Calculated properties

substitutional F at the O site in amorphous InGaZnO4 (charge -1, as a fluoride ion, with two electrons trapped near it, with F bonded to Ga at 2.00 Å, In at 2.15 Å) was studied in DFT-r2SCAN (remark: a learned potential made the glass; in a larger cell the conduction band may take its electrons), where its highest harmonic wavenumber of the defect's atoms, with the host held equals 357 cm-1 and its Bader charge of that F equals -0.79 e.
The etch step (*O)2ZrF2 + H2O(g) → (*O)ZrF2(OH)···*OH (H2O adding across the Zr-O back bond; once the site has reacted with 1 HF; Zr in place of the reacting Si atom; the site also has a dative bond to *OH) on (101)-oriented α-cristobalite SiO2 with 4.9 single surface silanol groups per square nanometer (A_cell = 1.63 nm²) was studied in r2SCAN+rVV10 (remark: this method missed its lab check on barriers), where its activation barrier (from the adsorbed state) equals 0.79 eV, its transition-state energy (relative to the separated reactants) equals -0.21 eV and its reverse barrier equals 0.04 eV.
Within RPBE//rev-vdW-DF2, the reaction Ru(dmpd)2(g) + 3/2 (CH3)3CNH2(g) → Ru(s) + 37/4 C2H4(g) + 3/2 HCN(g) (dmpd: 2,4-dimethylpentadienyl) (remark: this method missed its lab check, putting depositions too far uphill) is found to have an electronic reaction energy of 6.01 eV, a reaction free energy with each gas at 1 bar (200 °C) of -1.39 eV, a reaction free energy with each gas at 1 bar (300 °C) of -2.77 eV and a reaction free energy with each gas at 1 bar (400 °C) of -4.13 eV.